[DFT (r2SCAN)] P solute at the fcc Rh Σ5 (001) twist grain boundary, 1 solute atom per 0.72 nm² (remark: not checked against measurements): solute segregation energy at the fracture surface, lowest-energy site of both surfaces, relative to a substitutional site in bulk Rh (negative means attraction to the surface) = -2.71 eV